DFT results

Sn2Pt2S6TeSe in Cm was studied in LDA, where its conduction-band effective mass equals 0.58 m0.
monoclinic CsRbK₂Cl₄ in P2/m was studied in BEEF-vdW, where its conduction-band effective mass equals 0.46 m0.
tetragonal ordered Hg₀.₂₅Mg₀.₇₅S in P4̄m2 was studied in LDA, where its conduction-band effective mass equals 0.22 m0.
Within r²SCAN+D4, tetragonal Rb₂K₂Na₄Se₃S in I4mm is found to have a conduction-band effective mass of 0.28 m0.
Within mBEEF, orthorhombic CaSbNO₂ in Ima2 is found to have a conduction-band effective mass of 0.49 m0.
InAl4P2As3 in R3m was studied in MGGAC, where its conduction-band effective mass equals 0.34 m0.
Within r²SCAN, Cs2AuSb in Cmcm (remark: doubtful) is found to have a conduction-band effective mass of 0.63 m0.
Within r²SCAN, Ga4SeSTe4 in P1 is found to have a conduction-band effective mass of 0.32 m0.